Calculated properties

With r2SCAN + SOC, we obtain for InNiCo2N in P4/mmm, #123 a magnetic anisotropy energy density of 1.16 MJ/m³, a magnetocrystalline energy of 0.20 meV per magnetic atom, a magnetocrystalline anisotropy field μ₀H_A of 6.3 T, a magnetic hardness parameter √(K/(μ₀M_s²)) of 2.63 and an upper bound on (BH)_max of 42 kJ/m³.
Calculations on MnV15 in Cmmm, #65 with r2SCAN + SOC yield a magnetic anisotropy energy density of 0.017 MJ/m³ and a magnetocrystalline energy of 0.0044 meV per magnetic atom.
Calculations on VSb2 in I4/mcm, #140 with r2SCAN + SOC yield a magnetic anisotropy energy density of -0.10 MJ/m³ and a magnetocrystalline energy of -0.040 meV per magnetic atom.
Calculations on Al2Fe5V in I4/mmm, #139 with r2SCAN + SOC yield a magnetic anisotropy energy density of -0.017 MJ/m³ and a magnetocrystalline energy of -0.0017 meV per magnetic atom.
With r2SCAN + SOC, we obtain for RhFe4 in I4/mmm, #139 a magnetic anisotropy energy density of -0.054 MJ/m³ and a magnetocrystalline energy of -0.0052 meV per magnetic atom.
With r2SCAN + SOC, we obtain for Y2NiRh3 in P63/mmc a magnetic anisotropy energy density of -0.39 MJ/m³ and a magnetocrystalline energy of -0.25 meV per magnetic atom.
With r2SCAN + SOC, we obtain for MoMnBaO6 in P312, #149 a magnetic anisotropy energy density of -0.012 MJ/m³ and a magnetocrystalline energy of -0.0097 meV per magnetic atom.
With r2SCAN + SOC, we obtain for Hf6Co5Pt in Cmmm a magnetic anisotropy energy density of 0.40 MJ/m³, a magnetocrystalline energy of 0.098 meV per magnetic atom, a magnetocrystalline anisotropy field μ₀H_A of 2.7 T, a magnetic hardness parameter √(K/(μ₀M_s²)) of 1.93 and an upper bound on (BH)_max of 27 kJ/m³.
Calculations on V3PaO6 in R3, #146 with r2SCAN + SOC yield a magnetic anisotropy energy density of -0.086 MJ/m³ and a magnetocrystalline energy of -0.021 meV per magnetic atom.
Calculations on Mn6GaAl in P4/mmm with r2SCAN + SOC yield a magnetic anisotropy energy density of -0.96 MJ/m³ and a magnetocrystalline energy of -0.11 meV per magnetic atom.
With r2SCAN + SOC, we obtain for FeNi5Pt6 in Immm a magnetic anisotropy energy density of 0.78 MJ/m³, a magnetocrystalline energy of 0.13 meV per magnetic atom, a magnetocrystalline anisotropy field μ₀H_A of 2.6 T, a magnetic hardness parameter √(K/(μ₀M_s²)) of 1.33 and an upper bound on (BH)_max of 110 kJ/m³.
When PtCo3 (phase not stated) is measured, the magnetic anisotropy constant is 2 MJ/m³ (K1). Calculations on PtCo3 in I4/mmm, #139 with r2SCAN + SOC yield a magnetic anisotropy energy density of 1.42 MJ/m³, a magnetocrystalline energy of 0.14 meV per magnetic atom, a magnetocrystalline anisotropy field μ₀H_A of 2.4 T, a magnetic hardness parameter √(K/(μ₀M_s²)) of 0.89 and an upper bound on (BH)_max of 452 kJ/m³.
With r2SCAN + SOC, we obtain for Fe2Mn in I4_1/amd, #141 a magnetic anisotropy energy density of -2.42 MJ/m³ and a magnetocrystalline energy of -0.19 meV per magnetic atom.
Calculations on Co3Sc2 in Immm, #71 with r2SCAN + SOC yield a magnetic anisotropy energy density of 0.18 MJ/m³ and a magnetocrystalline energy of 0.029 meV per magnetic atom.
With r2SCAN + SOC, we obtain for PdFeLa2N in P4/mmm, #123 a magnetic anisotropy energy density of -0.092 MJ/m³ and a magnetocrystalline energy of -0.058 meV per magnetic atom.
With r2SCAN + SOC, we obtain for Fe9Mo2Hf in R-3m, #166 a magnetic anisotropy energy density of -0.52 MJ/m³ and a magnetocrystalline energy of -0.057 meV per magnetic atom.
With r2SCAN + SOC, we obtain for C14H32Gd2O28 in P-1, #2 a magnetic anisotropy energy density of 0.015 MJ/m³ and a magnetocrystalline energy of 0.030 meV per magnetic atom.
With r2SCAN + SOC, we obtain for Pd8V in I4/mmm, #139 a magnetic anisotropy energy density of 0.10 MJ/m³ and a magnetocrystalline energy of 0.084 meV per magnetic atom.
Calculations on Fe2ScGe2 in I4/mmm, #139 with r2SCAN + SOC yield a magnetic anisotropy energy density of -0.44 MJ/m³ and a magnetocrystalline energy of -0.11 meV per magnetic atom.
Calculations on PdNi4V5 in P4/mmm, #123 with r2SCAN + SOC yield a magnetic anisotropy energy density of 0.062 MJ/m³ and a magnetocrystalline energy of 0.0095 meV per magnetic atom.
Calculations on ZrMnCsSe3 in Cmcm, #63 with r2SCAN + SOC yield a magnetic anisotropy energy density of 0.012 MJ/m³, a magnetocrystalline energy of 0.012 meV per magnetic atom, a magnetocrystalline anisotropy field μ₀H_A of 0.11 T, a magnetic hardness parameter √(K/(μ₀M_s²)) of 0.43 and an upper bound on (BH)_max of 15 kJ/m³.
Calculations on Fe5Rh6Ge in P2/m with r2SCAN + SOC yield a magnetic anisotropy energy density of 0.066 MJ/m³ and a magnetocrystalline energy of 0.013 meV per magnetic atom.
With r2SCAN + SOC, we obtain for CrBa3S5 in P6_3/mcm, #193 a magnetic anisotropy energy density of -0.039 MJ/m³ and a magnetocrystalline energy of -0.054 meV per magnetic atom.
With r2SCAN + SOC, we obtain for Mn2Pd5Pt in Pbam a magnetic anisotropy energy density of 0.44 MJ/m³, a magnetocrystalline energy of 0.16 meV per magnetic atom, a magnetocrystalline anisotropy field μ₀H_A of 1.1 T, a magnetic hardness parameter √(K/(μ₀M_s²)) of 0.77 and an upper bound on (BH)_max of 184 kJ/m³.